T-CuLa2O4 [I4/mmm, no. 139], +2% axial strain in the [001] direction | r2SCAN | DOS within ~0.2 eV of EF: 0.134 states/eV per atom | strain-induced change in total energy: 3.419 meV/atom | axial stress under uniaxial loading (tensile positive): 4.202 GPa
HgMg2O4Sn [R3m, no. 160] | PBE+D3(BJ) | formation energy per atom: -1.7 eV atom⁻¹
O6Pb2SnTi [Fm-3m, no. 225] | LDA+U | average volume per atom: 13 Å³/atom
CoMn [Pm-3m, no. 221] | optB86b-vdW | net spin moment: 2.0 Bohr magnetons per atom
ZnTe [P6422], +2.25% biaxial strain in the (0001) plane | PBE | lowest optical phonon frequency at Γ (imaginary shown as negative): 40.60 cm⁻¹
Ni3Sn2Bi2 [Cm], +2% uniaxial strain along [100] | PBEsol | d_max from Ni to its first coordination shell: 2.942 Å | average lateral strain: -0.526 %
BiGeSb3Te7 [P3m1, no. 156], (0001)-plane biaxial strain: +1.5% | rev-vdW-DF2 | strain-induced change in total energy: 2.962 meV/atom | mean biaxial stress (tension positive): 0.983 GPa
orthorhombic Ba2In2O5, +2% axial strain in the [100] direction | LAK | me*: 0.30 m_e
LiVC2O6 [R-3] | PBE+U | unit-cell parameter a: 4.690 Å | unit-cell edge length c: 15.28 Å
Ge2Si2TaZr3 [Pm, no. 6] | PET-MAD-S 1.6 (machine-learned potential) | formation energy per atom: -0.8 eV atom⁻¹
rutile O2W [P42/mnm, no. 136] | LDA | DOS within ~0.2 eV of EF: 0.246 states/eV per atom
Hf2S6Ti [P-3m1, no. 164] | vdW-DF-cx | formation energy per atom: -1.7 eV atom⁻¹